{"formula": "orthorhombic NbO3Sr", "sg": "Cmcm, #63", "case": "at 5 GPa", "xc": "r²SCAN", "N(E) within ~0.2 eV of EF [states/eV per atom]": 0.280, "relative enthalpy ΔH vs. the Pm-3m polymorph [meV per atom]": 112.0}